Computed values

| Compound | Symmetry | System | Functional | Remark | Result |
|---|---|---|---|---|---|
| LaMn2Ge2H | I4mm | - | r2SCAN | - | formation energy per atom -0.49 eV atom⁻¹ |
| MnCr2VTe6 | P-31m | - | r2SCAN | - | bulk modulus B0 49 GPa |
| Mn3AlO6 | Ia-3 | - | r²SCAN+U | - | energy gain ΔE of the lowest spin order identified, collinear or noncollinear, vs. the candidate's own order 5.2 meV per magnetic atom; non-collinear energy gain ΔE at fixed cell and atomic positions 5.4 meV per magnetic atom; angle between the nearest non-collinear spins 60 degrees; stabilisation energy of non-collinear magnetic order with respect to the lowest-energy collinear order 5.2 meV per magnetic atom; energy gain of noncoplanar order over the lowest coplanar or collinear state 0.0 meV per magnetic atom; energy of the FM state above the lowest magnetic order (collinear or noncollinear) 22 meV per magnetic atom |
| Cs2Cr3Se4 | Cm | - | r2SCAN | - | rigidity modulus 9 GPa; elastic modulus (E) 23 GPa |
| TiIn | P4/mmm | (201) slab | PBEsol | - | work function Φ 4.00 eV |
| ZnMoN2 | R3m | - | AFQMC on cohesion (with the RPA's size correction) | - | AFQMC cohesive energy 4.85 eV atom⁻¹; fraction of the cohesive energy due to electron correlation 76 % |
| Fe4Al3 | I4/mmm | - | r2SCAN | - | total magnetic moment per atom 0.00 Bohr magnetons per atom |
| Cu2HgO4 | P-1 | - | r²SCAN+rVV10 | - | crystallographic density Dx 7.31 g/cm3; atomisation energy per atom 3.43 eV atom⁻¹ |
| Mg19P2N10Te | P63/mmc | - | HSE06 | - | computed lowest direct bandgap 1.78 eV |
| Co2Al2S5 | P-3m1 | - | r²SCAN+rVV10 | - | formation energy per atom -0.83 eV atom⁻¹ |
| In5B6 | C2/m | - | r2SCAN | - | formation energy per atom 0.22 eV atom⁻¹ |
| CaMn2Co5 | Cmcm | - | r2SCAN | - | crystallographic density Dx 6.06 g/cm3; E_hull (compound itself excluded from the hull) 45 meV per atom; atomisation energy per atom 4.09 eV atom⁻¹; N(EF) 0.68 per eV per atom |
| Ba3SrCa4Re8O24 | Pmm2 | - | HSE06 | - | mean atomic volume 12.4 Å³ per atom |
| PtAu2O5 | P-1 | - | r2SCAN | the magnetic order is undecided | maximum local magnetic moment 0.08 μ_B; volume magnetization μ0M 0.01 T; modulus of the electron spin polarization P(EF) 26 %; energy by which FM order is favored over the best competing order 3 meV per magnetic atom |
| silicon tetrafluoride (SiF4) | I-43m | (111) slab | r²SCAN+rVV10 | - | specific surface energy 0.13 J m⁻² |
| YCuO2 | P4/mmm | - | r2SCAN | - | total magnetic moment per atom 0.00 Bohr magnetons per atom |
| FeSc3O6 | P-6m2 | - | r²SCAN+U | - | formation energy per atom -3.25 eV atom⁻¹ |
| MnFe4C3 | Cmcm | - | r2SCAN | - | total magnetic moment per atom 0.00 Bohr magnetons per atom |
| BiMg2Se3F | R-3 | - | r²SCAN+rVV10 | - | formation energy per atom -1.57 eV atom⁻¹ |
| MoH2F8 | P1 | - | r2SCAN | - | total magnetic moment per atom 0.00 Bohr magnetons per atom |
| beta-SrCN2 | R-3m | - | GW (G0W0 from r²SCAN) | - | computed energy band gap 5.51 eV |
| CrNb12O12 | Im-3m | - | r2SCAN | - | total magnetic moment per atom 0.12 Bohr magnetons per atom |
| Cs24Al2Si2Sb6P6Te | P-3 | - | r2SCAN | - | mean atomic volume 44.8 Å³ per atom |
| LiAlHO | P3 | - | r²SCAN+rVV10 | - | crystallographic density Dx 2.32 g/cm3; E_hull (compound itself excluded from the hull) 95 meV per atom; atomisation energy per atom 4.20 eV atom⁻¹; N(EF) 0.06 per eV per atom |
| CrWO4 | Cmmm | - | r²SCAN+U | - | mean atomic volume 10.7 Å³ per atom |
| VMo | Imma | - | r2SCAN | - | crystallographic density Dx 8.50 g/cm3; E_hull (compound itself excluded from the hull) -2 meV per atom; atomisation energy per atom 5.28 eV atom⁻¹; N(EF) 0.67 per eV per atom |
| LiB2CN | Pnma | - | r2SCAN | - | mean atomic volume 6.4 Å³ per atom |
| MgNi5As4 | I4/mmm | - | r²SCAN+rVV10 | - | crystallographic density Dx 7.12 g/cm3; E_hull (compound itself excluded from the hull) 211 meV per atom; atomisation energy per atom 4.04 eV atom⁻¹; N(EF) 0.56 per eV per atom |
| Zr4Sb2O11 | C2/c | - | r2SCAN | - | formation energy per atom -3.02 eV atom⁻¹ |
| Ti4Mn5NiGe2 | Amm2 | - | r2SCAN | - | bulk modulus B0 106 GPa |
| Mn3Ir4Ge | R-3m | - | r2SCAN | - | bulk modulus B0 222 GPa |
| Na2MgSc2Te5 | C2/m | - | r²SCAN+rVV10 | - | first-step mass loss due to Te release 16.0 % |